First-principles data

Si(001)-(2×1):H surface with SB steps of the rebonded type, bare only at the reaction site, reaction C2H2(g) → C2H2* (addition to dangling bonds; one C atom bonds to each site) at two neighbouring rebonded atoms at a step's foot (bare Si and bare Si), 4.73 nm² cell | rev-vdW-DF2//r2SCAN+rVV10 (remark: not checked against measurements) | energy of the product relative to the separated reactants -3.30 eV
N<sub>2</sub>H<sub>4</sub>* → NH<sub>2</sub>NH* + H* on the N-terminated ε-TaN(10-11) surface | RPBE//rev-vdW-DF2 (remark: not checked against measurements) | energy change of the surface reaction, each species adsorbed on its own -1.29 eV
the reaction H2O* + O* → 2 OH* on N/Ti-terminated TiN(100) | RPBE//rev-vdW-DF2 (remark: not checked against measurements) | energy change of the surface reaction, each species adsorbed on its own -0.58 eV
the reaction CI* → C* + I* on Ru(0001) | r2SCAN+rVV10//rev-vdW-DF2 (remark: not checked against measurements) | energy change of the surface reaction, each species adsorbed on its own -2.15 eV
elementary step Rh(PF<sub>3</sub>)<sub>4</sub>* + * → Rh(PF<sub>3</sub>)<sub>3</sub>* + PF<sub>3</sub>* on Rh(111) | rev-vdW-DF2 (remark: this method puts whole depositions too far uphill; a bond is so stretched that an adsorbate may be little more than its pieces) | energy change of the surface reaction, each species adsorbed on its own -1.59 eV
amorphous HfO2 with 6.7 OH per nm², reaction O-H* + Hf(MeCp)2Me(OMe) → O-Hf(MeCp)2(OMe)* + CH4 (Hf(MeCp)2Me(OMe) = methoxo(methyl)bis(methylcyclopentadienyl)hafnium) at a full inhibitor layer of butylphosphonic acid (bound by BuPO3H2 + OH* → PC4H10O3* + H2O; 3.3 per nm²), 1.19 nm² cell | optB88-vdW//r2SCAN+rVV10 (remark: not checked against measurements; a spectator ligand has slipped on or left its metal; one patch of a glass that a learned potential made) | E(adsorbed products) − E(separated reactants) -0.05 eV
acetylacetonate release AlH(acac)* → AlH* + acac* on molybdenum (110), acac: acetylacetonate | rev-vdW-DF2 (remark: this method puts whole depositions too far uphill) | energy change of the surface reaction, each species adsorbed on its own 0.28 eV
GaN(0001), with three Cl for every four top Ga atoms, etch step *GaCl2 + *N + HF(g) + HF(g) → *GaCl2-F + *N-H + HF(g) (HF splitting its H-F bond over GaCl2 and N, with a second HF as the proton's relay), 1.05 nm² cell | HSE06-D3(BJ)//r2SCAN+rVV10 (remark: not checked against measurements; other bonds change too; the polar slab has an unscreened field; the product isn't quite the equation's) | energy of reaction between the separated reactants and the separated products 0.76 eV | reaction energy to the adsorbed products, referenced to the separated reactants, excluding desorption 0.73 eV
the reaction CH3C(O)CHC(CH2)O* → CH2C(O)CHC(CH2)O* + H* on Ni(111) | rev-vdW-DF2 (remark: not checked against measurements) | energy change of the surface reaction, each species adsorbed on its own -0.03 eV
reaction Ir(cyclo[CH2CHCHCHCHCH])(EtCp)* → Ir(EtCp)* + cyclo[CH2CHCHCHCHCH]* on Ir(211) | rev-vdW-DF2 (remark: this method puts whole depositions too far uphill) | energy change of the surface reaction, each species adsorbed on its own -0.75 eV
methylated amorphous SiO2 (a model of SiOCH), with 2.8 Si-CH3 and 1.4 OH per nm², reaction O-H* + SiMe3Cl → O-SiMe3* + HCl (SiMe3Cl = chlorotrimethylsilane), 1.45 nm² cell | r2SCAN+rVV10 (remark: not checked against measurements; one patch of a glass that a learned potential made; the slab may have a lower form) | E(adsorbed products) − E(separated reactants) -0.63 eV | E(separated products) − E(separated reactants) -0.28 eV | desorption energy of the gaseous by-product 0.35 eV
surface reaction CH<sub>3</sub>N(CH<sub>2</sub>)CH<sub>2</sub>CH(CH<sub>3</sub>)O* → CH<sub>3</sub>CH(O)CH<sub>2</sub>N(CH<sub>2</sub>)CH<sub>2</sub>* + H* on the Ni-terminated δ-Ni<sub>2</sub>Si(100) surface (axes b < a < c) | rev-vdW-DF2 (remark: not checked against measurements) | energy change of the surface reaction, each species adsorbed on its own 0.16 eV
splitting of surface-bound HCN into surface-bound CH and one nitrogen adatom on the silicon/titanium-terminated (131) face of C54 TiSi<sub>2</sub> (a-axis shortest, c-axis longest) | optB88-vdW//rev-vdW-DF2 (remark: not checked against measurements; the surface itself rearranges) | energy change of the surface reaction, each species adsorbed on its own -1.16 eV
elementary step MoCl<sub>3</sub>* + * → MoCl<sub>2</sub>* + Cl* on tetragonal MoSi<sub>2</sub>(112) with Si termination | r2SCAN+rVV10//rev-vdW-DF2 (remark: this method puts whole depositions too far uphill) | energy change of the surface reaction, each species adsorbed on its own -0.57 eV
the reaction TaBr5* + AlI3* → AlBrI3* + TaBr4* on Al-terminated Al3Ta(110) | r2SCAN+rVV10//rev-vdW-DF2 (remark: this method puts whole depositions too far uphill; a bond is so stretched that an adsorbate may be little more than its pieces) | energy change of the surface reaction, each species adsorbed on its own -0.30 eV
bond scission of adsorbed SiI<sub>2</sub>CH<sub>2</sub>CHCH<sub>2</sub> that gives CH<sub>2</sub>CHCH<sub>2</sub>* and SiI<sub>2</sub>* on the Si-terminated (111) surface of CoSi<sub>2</sub> | RPBE//rev-vdW-DF2 (remark: not checked against measurements) | energy change of the surface reaction, each species adsorbed on its own 0.01 eV